Cmcm CaAg(010) on Im-3m W(111) by r2SCAN+rVV10 -> work of separation 2.46 J/m², shortest distance across 2.94 Å, contact potential -1.31 eV
TbN(100) covered by hexagonal C(0001) by r2SCAN+rVV10 (remark: this method failed a lab check: work of separation) -> work of separation 0.49 J/m²